{"formula": "tetragonal Sr2CoScPO3", "sg": "P4/nmm, no. 129", "xc": "r2SCAN, from the optical spectrum", "plasma energy of the free electrons [eV]": 2.48}
{"formula": "Pd3ZnIn2", "sg": "P4/mmm", "xc": "r2SCAN, from the optical spectrum", "plasma energy of the free electrons [eV]": 7.26}
{"formula": "LiCaTl", "sg": "Pnma", "xc": "r2SCAN, from the optical spectrum", "plasma energy of the free electrons [eV]": 3.61}
{"formula": "monoclinic Sr4In3Ge4", "sg": "C2/m, no. 12", "xc": "r2SCAN, from the optical spectrum", "plasma energy of the free electrons [eV]": 2.63}
{"formula": "SrAu3Ge", "sg": "P4/nmm", "xc": "r2SCAN, from the optical spectrum", "plasma energy of the free electrons [eV]": 5.20}
{"formula": "cubic LiPdIn2", "sg": "Fm-3m, no. 225", "xc": "r2SCAN, from the optical spectrum", "plasma energy of the free electrons [eV]": 7.05}
{"formula": "trigonal Li3CuZn5", "sg": "P-3m1, no. 164", "xc": "r2SCAN, from the optical spectrum", "plasma energy of the free electrons [eV]": 6.11}
{"formula": "Rb2Au3Tl", "sg": "Pmma", "xc": "r2SCAN+rVV10, from the optical spectrum", "plasma energy of the free electrons [eV]": 1.89}
{"formula": "rhombohedral LiZrS2", "sg": "R-3m, no. 166", "xc": "r2SCAN+rVV10, from the optical spectrum", "plasma energy of the free electrons [eV]": 4.32}
{"formula": "tetragonal Tl3Cu2Se3", "sg": "P4mm, no. 99", "case": "wavelength: 633, thickness: 10", "xc": "r2SCAN, from the optical spectrum", "plasma energy of the free electrons [eV]": 2.02}
{"formula": "CsTaTe3", "sg": "P63/mmc", "xc": "r2SCAN+rVV10, from the optical spectrum", "plasma energy of the free electrons [eV]": 1.17}
{"formula": "tetragonal Sc2Sn7", "sg": "I-4m2, no. 119", "case": "wavelength: 633, thickness: 10", "xc": "PBEsol, from the optical spectrum", "plasma energy of the free electrons [eV]": 4.57}